a single Re adatom on a free monolayer of MoS2, with one top S in 16 missing (unreacted adsorbed state) was studied in PBEsol (remark: the same calculation in r2SCAN+rVV10 missed its lab check), where its energy gain on adsorption of an isolated atom, E(slab) + E(free atom) − E(adatom/slab) equals 5.13 eV.

Within PBEsol, an adsorbed Fe monomer on ML 1T-SnS2 (including reactions with the surface) (remark: the same calculation in r2SCAN+rVV10 missed its lab check; it reacts with the surface, and a lower structure may well be missing) is found to have an energy gain on adsorption of an isolated atom, E(slab) + E(free atom) − E(adatom/slab) of 4.68 eV.

a single Ni adatom on bare rutile TiO2(110) (unreacted adsorbed state) was studied in PBEsol (remark: the same calculation in r2SCAN+rVV10 missed its lab check; depends on the slab's thickness), where its energy gain on adsorption of an isolated atom, E(slab) + E(free atom) − E(adatom/slab) equals 3.18 eV.

a single Ti atom adsorbed on monolayer MoSe2 (unreacted adsorbed state) was studied in rev-vdW-DF2 (remark: the same calculation in r2SCAN+rVV10 missed its lab check), where its energy gain on adsorption of an isolated atom, E(slab) + E(free atom) − E(adatom/slab) equals 2.19 eV.

Within r2SCAN+rVV10, a Ru adatom on bare InP(110) (including reactions with the surface) (remark: this method missed its lab check; it reacts with the surface, and a lower structure may well be missing) is found to have an energy gain on adsorption of an isolated atom, E(slab) + E(free atom) − E(adatom/slab) of 4.90 eV.

an isolated Mn atom on H–Si(111) with one H bonded to every outermost Si atom (including reactions with the surface) was studied in rev-vdW-DF2 (remark: the same calculation in r2SCAN+rVV10 missed its lab check; an atom lies within the surface; it reacts with the surface, and a lower structure may well be missing), where its energy gain on adsorption of an isolated atom, E(slab) + E(free atom) − E(adatom/slab) equals 1.93 eV.

a single Ru adatom on bare monoclinic WO3(001) (unreacted with the surface) was studied in r2SCAN+rVV10 (remark: this method missed its lab check), where its energy gain on adsorption of an isolated atom, E(slab) + E(free atom) − E(adatom/slab) equals 3.60 eV.

Within PBEsol, a single Zn adatom on bare C54-TiSi2(001) (including any reaction with the surface) (remark: the same calculation in r2SCAN+rVV10 missed its lab check; may include a change of the surface itself; it reacts with the surface, and a lower structure may well be missing; the thin slab distorts; the surface is metastable, as it has a lower form) is found to have an energy gain on adsorption of an isolated atom, E(slab) + E(free atom) − E(adatom/slab) of 1.53 eV.

Within r2SCAN+rVV10, a single bismuth atom on the (111) face of platinum (unreacted adsorbed state) (remark: this method missed its lab check; the program warned about an electronic state) is found to have an energy gain on adsorption of an isolated atom, E(slab) + E(free atom) − E(adatom/slab) of 4.62 eV.

a single Ru atom adsorbed on monolayer MoTe2 (unreacted adsorbed state) was studied in HSE06+D3(BJ)//r2SCAN+rVV10 (remark: the same calculation in r2SCAN+rVV10 missed its lab check; an atom lies within the surface; the program warned about an electronic state), where its energy gain on adsorption of an isolated atom, E(slab) + E(free atom) − E(adatom/slab) equals 4.04 eV.

a single Nb adatom on bare GaN(10-10) (unreacted with the surface) was studied in PBEsol (remark: the same calculation in r2SCAN+rVV10 missed its lab check; the intact adatom is only metastable; the program warned about an electronic state), where its energy gain on adsorption of an isolated atom, E(slab) + E(free atom) − E(adatom/slab) equals 5.44 eV.

a single tin atom on the (111) face of rhodium (unreacted adsorbed state) was studied in r2SCAN+rVV10 (remark: this method missed its lab check; the slab's magnetism may be an artefact), where its energy gain on adsorption of an isolated atom, E(slab) + E(free atom) − E(adatom/slab) equals 4.93 eV.

Within PBEsol, a single Pd adatom on Mo(110)-(2×1)-O with 0.5 ML of O in threefold hollow sites (including reactions with the surface) (remark: the same calculation in r2SCAN+rVV10 missed its lab check; it reacts with the surface, and a lower structure may well be missing) is found to have an energy gain on adsorption of an isolated atom, E(slab) + E(free atom) − E(adatom/slab) of 3.94 eV.

Within HSE06+D3(BJ)//r2SCAN+rVV10, a single In adatom on β-Si3N4(10-10) with 4.5 NH2 and 4.5 NH per nm² (unreacted adsorbed state) (remark: the same calculation in r2SCAN+rVV10 missed its lab check) is found to have an energy gain on adsorption of an isolated atom, E(slab) + E(free atom) − E(adatom/slab) of 1.06 eV.